[r2SCAN] beta-N₄Si₃ (space group P6₃/m), C_{Si}-Ge_{Si} associate, spin magnetic moments of 1 and 0 μB in charge states +1 and 0, respectively, metastable in charge state 0 (remark: one vibration describes it poorly; from an extrapolated curve; such values missed their lab check): HR factor, q = +1, starting at the q = 0 geometry = 27
[DD-r²SCAN] alpha-quartz O₂Si (space group P3₂21), Zr_{Si}-V_{Si} associate, spin magnetic moments of 0 and 1 μB in charge states -2 and -3, respectively, metastable in charge state -2 (remark: it has rearranged away from the named sites; the same atoms are lower as another defect; a lower electronic state was found; one charge is never the lowest (negative U); an unsure charge correction; one vibration describes it poorly; such values missed their lab check): HR factor, q = -2, starting at the q = -3 geometry = 70, effective mode energy in charge state -2, one-dimensional -2/-3 configuration coordinate = 52 meV, HR factor, q = -3, starting at the q = -2 geometry = 300, effective mode energy in charge state -3, one-dimensional -2/-3 configuration coordinate = 16 meV
[HSE06] SeZn, Se_{Zn} defect, total magnetic moment 0 μB for q = 0 and 1 μB for q = -1 (remark: one vibration describes it poorly; such values missed their lab check): HR factor, q = 0, starting at the q = -1 geometry = 84, effective mode energy in charge state 0, one-dimensional 0/-1 configuration coordinate = 12 meV, effective mode energy in charge state -1, one-dimensional 0/-1 configuration coordinate = 10 meV, PL band width W(0 K) for hole capture by the -1 state = 0.24 eV
[HSE06] HfO₄Zr (space group Pc), W_{Hf}-Hᵢ associate, spin magnetic moments of 2 and 1 μB in charge states +1 and 0, respectively, metastable in charge state +1 (remark: a lower electronic state was found; one vibration describes it poorly; such values missed their lab check): HR factor, q = +1, starting at the q = 0 geometry = 38, effective mode energy in charge state +1, one-dimensional +1/0 configuration coordinate = 83 meV, effective mode energy in charge state 0, one-dimensional +1/0 configuration coordinate = 88 meV
[r2SCAN] alpha-Al2O3 (space group R-3c), interstitial Pt, net spin 1 μB at charge +1 and 0 μB at charge 0 (remark: one vibration describes it poorly; such values missed their lab check): HR factor, q = +1, starting at the q = 0 geometry = 63, effective mode energy in charge state +1, one-dimensional +1/0 configuration coordinate = 24 meV, HR factor, q = 0, starting at the q = +1 geometry = 70, effective mode energy in charge state 0, one-dimensional +1/0 configuration coordinate = 24 meV, full width at half maximum of the emission band at 0 K for electron capture at charge +1 = 0.50 eV, PL band width W(0 K) for hole capture by the 0 state = 0.51 eV
[r2SCAN] OZn, Ir_{Zn} defect, total magnetic moment 2 μB for q = +1 and 3 μB for q = 0 (remark: one charge would lose its carrier to a band; one vibration describes it poorly; such values missed their lab check): HR factor, q = +1, starting at the q = 0 geometry = 28, effective mode energy in charge state +1, one-dimensional +1/0 configuration coordinate = 30 meV, effective mode energy in charge state 0, one-dimensional +1/0 configuration coordinate = 25 meV, PL band width W(0 K) for hole capture by the 0 state = 0.29 eV
[HISS] diamond cubic Si (space group Fd-3m), Bi on Si's site next to Bi on Si's site, net spin 1 μB at charge +1 and 0 μB at charge 0 (remark: one charge is never the lowest (negative U); it has rearranged away from the named sites; the pair isn't bound at some charges; one vibration describes it poorly; such values missed their lab check): HR factor, q = +1, starting at the q = 0 geometry = 58, effective mode energy in charge state +1, one-dimensional +1/0 configuration coordinate = 7 meV, effective mode energy in charge state 0, one-dimensional +1/0 configuration coordinate = 9 meV, PL band width W(0 K) for hole capture by the 0 state = 0.10 eV
[HSE06] HfO₄Si (space group I4₁/amd), N_{O} defect, total magnetic moment 0 μB for q = +1 and 1 μB for q = 0 (remark: one charge is never the lowest (negative U); the same atoms are lower as another defect; the spin is unsure; a lower electronic state was found; one vibration describes it poorly; such values missed their lab check): HR factor, q = +1, starting at the q = 0 geometry = 28, effective mode energy in charge state +1, one-dimensional +1/0 configuration coordinate = 71 meV, HR factor, q = 0, starting at the q = +1 geometry = 130, effective mode energy in charge state 0, one-dimensional +1/0 configuration coordinate = 35 meV